First-principles data

Within G0W0 from r2SCAN (with r2SCAN's spin-orbit coupling added), SiTeS (No. 14) is found to have a theoretical minimum direct band gap (G0W0+SOC) of 2.88 eV and a lowest direct bandgap relative to the fundamental bandgap (one-shot GW with spin-orbit interaction) of 0.08 eV.